{"compound": "Ruddlesden–Popper Ba₃Zr₂O₇", "system": "hole-type charge carriers", "method": "r2SCAN with spin–orbit coupling", "S (300 K, doping 1e+18 cm⁻³) [μV/K]": 768, "S (300 K, doping 1e+19 cm⁻³) [μV/K]": 570, "S (300 K, doping 1e+20 cm⁻³) [μV/K]": 374, "S (300 K, doping 1e+21 cm⁻³) [μV/K]": 192}